Sc$_3$Si$_2$N$_3$O$_4$ in I-4m2, No. 119
functional: MACE-MPA-0 (machine-learned potential)
cell volume per atom: 10 Å3/atom

SbFeO$_3$ in R3c, No. 161, AFM, alternating (0001) planes
functional: DFT (r2SCAN)
largest on-site spin moment: 3.910 μB